DFT (r2SCAN) gives Mg3HgTe2Se2 (Cmm2) a formation energy of -0.98 eV/atom.

HISS predicts that neutral Ni on the Al site (NiAl) in rhombohedral PdNi3Ga3Al (R3) (32-atom host supercell) has a density of states within about 0.4 eV of the Fermi level of 0.325 states/eV per atom.

DFT (LDA) gives the cubic TiNb2Mo(110) surface (F-43m) (t_film = 6.8 Å) a calculated band gap of 0.00 eV.

r2SCAN+SOC predicts that the monoclinic MgCdSSe(010) surface (Pm) (t_film = 14.6 Å) (remark: doubtful: it includes the strain energy of another functional's geometry) has a surface energy of 0.50 J/m2.

In the lab, Fe (fcc, Fm-3m) shows an ordered moment of 0.7 μB (for Fe, metastable fcc phase). DFT-PBEsol predicts that A15 iron (Pm-3n) has a density of states within about 0.2 eV of the Fermi level of 1.212 states/eV per atom, a spin polarisation near the Fermi level of 55.96 % and a largest spin moment on one atom of 2.131 μB.

PBEsol+DMFT gives V substituting for Al in Pt3Al (P4/mbm) (1 in 8) a largest lasting moment of a d shell in the paramagnet of 0.126 μB and a largest instantaneous moment of a d shell of 1.834 μB.

DFT (r2SCAN) gives the neutral Zn vacancy (VZn) (3-fold site) in monoclinic MgScZn3 (P21/m) (40-atom host supercell) a mean outward shift of the defect site's first shell of neighbours of -0.038 Å and a largest shift of a host atom of 0.318 Å.

BEEF-vdW gives monoclinic ScGaAl8N10 (Cm) (remark: doubtful) a hole mass (harmonic mean over directions) of 2.970 m_e.

r2SCAN+rVV10 gives a neutral interstitial Cu atom (Cu_i) in triclinic TiMoSeTe3 (P-1) (24-atom host supercell) a largest shift of a host atom of 0.147 Å.

DFT (r2SCAN) predicts that tetragonal Y4Zn4AlPb (P4/m) has an energy of mixing from Y2Zn2Pb and Y2Zn2Al in the P4/mbm structure of -15.20 meV/atom.

BEEF-vdW gives a substitutional In impurity at the Al site (InAl) (next to 9 Al and 3 Ga) in rhombohedral Ag3Ga2Al6 (R-3m) (1 in every 24 substituted) (remark: doubtful) a density of states within about 0.4 eV of the Fermi level of 0.330 states/eV per atom.

DFT-PBEsol predicts that neutral Ga on the Pt site (GaPt) (site 3 of 5) in tetragonal Pt12GaSn3 (P4/mmm) (supercell size: 32 atoms, reference: pure elements) has a formation energy of 0.77 eV.

r2SCAN+rVV10 predicts that cubic Cd3PbS4 (Pm-3m) has a density of 6.460 g/cm³, a mean distance to the nearest neighbour of 2.786 Å, a lattice constant a of 5.571 Å, a mean distance from Pb to its 6 nearest neighbours of 2.786 Å and a mean distance from Cd to its 6 nearest neighbours of 2.786 Å.

DFT-PBEsol predicts that the neutral Zn vacancy (VZn) (6-fold site) in monoclinic Sr3Zn8Ga3 (C2/m) (supercell size: 28 atoms, reference: pure elements) has a formation energy of 0.67 eV.

MACE-MPA-0 (machine-learned potential) gives triclinic Fe2Co3Pt3Ni4 (P-1) a volume of 12.5 Å³/atom.

hybrid DFT (HSE06) gives the neutral Ti vacancy (VTi) (site 3 of 4) in monoclinic Hf2Ti6C5 (Cm) (supercell size: 26 atoms, reference: pure elements) (remark: doubtful: it includes the strain energy of another functional's geometry) a formation energy of 6.38 eV.

DFT (r2SCAN) gives orthorhombic MoPtNi6 (Fmmm) a volume of 11.7 Å³/atom.

DFT-PBEsol predicts that monoclinic TiNbSi4 (C2/m) has a volume of 14.3 Å³/atom.

DFT-PBEsol gives the tetragonal Cs2Ga3(101) surface (I4/mmm) (t_film = 11.6 Å) a work function of 1.45 eV.

DFT (LDA) gives orthorhombic silicon monosulfide (Cmc21) a calculated band gap of 0.00 eV.

hybrid DFT (HSE06) gives Ni substituting for Cu in Ba2IrCuO6 (Fm-3m) (1 in 4) a density of states within about 0.4 eV of the Fermi level of 0.002 states/eV per atom, a net spin moment of the cell of 17 μB and a largest spin moment on one atom of 1.794 μB.

DFT-PBEsol gives a substitutional As impurity at the Si site (AsSi) in hexagonal yttrium disilicide (1 in every 24 substituted) a density of states within about 0.4 eV of the Fermi level of 0.508 states/eV per atom.

DFT (r2SCAN) predicts that a substitutional Bi impurity at the Te site (BiTe) in triclinic Sn3Te2S2 (P-1) (1 in every 10 substituted) has a lattice constant a of 4.102 Å, a lattice constant b of 6.935 Å, a lattice constant c of 7.883 Å, a mean distance from the doped site to its 5 nearest neighbours of 3.159 Å and a change in volume per atom of -0.145 %.

r2SCAN+rVV10 predicts that the orthorhombic VCoGe(100) surface (Pnma) (t_film = 6.0 Å) has a calculated band gap of 0.00 eV.

hybrid DFT (HSE06) gives Ta substituting for Hf (15-fold site) in Hf2Ni12P7 (P-6) (1 in 4) a density of states within about 0.4 eV of the Fermi level of 0.232 states/eV per atom.

BLYP predicts that the (110) surface of Mg5La4Y (P4/mmm) (11.0 Å film) (remark: doubtful: it includes the strain energy of another functional's geometry) has a surface energy of 0.70 J/m2.

SOGGA11 predicts that tetragonal Hf2Au2In (P42/mnm) has a density of states within about 0.4 eV of the Fermi level of 0.527 states/eV per atom.

DD-PBE0 predicts that Sc substituting for W in WAlO4 (C2/m) (1 in 6) (remark: doubtful) has a calculated widest gap near the Fermi level of 1.835 eV.

PET-OMat-S (machine-learned potential) predicts that tetragonal MnAgAl2 (P4/mmm) has a formation energy of -0.19 eV/atom.

In experiments on BaTiO3 (P4mm), the band gap is 3.3 eV (n-type). hybrid DFT (HSE06) predicts that Pd substituting for Ti (site 1 of 2) in BaTiO3 (C2221) (1 in 6) has a calculated widest gap near the Fermi level of 3.095 eV and a calculated gap between filled and empty levels of 3.095 eV.

DFT-PBEsol predicts that monoclinic Ca5N2S2 (C2/m) has a volume of 20.1 Å³/atom.

DFT (r2SCAN) gives the neutral Pd vacancy (VPd) (site 3 of 5) in tetragonal Pd12AuSn3 (P4/mmm) (supercell size: 32 atoms, reference: pure elements) a formation energy of 0.96 eV.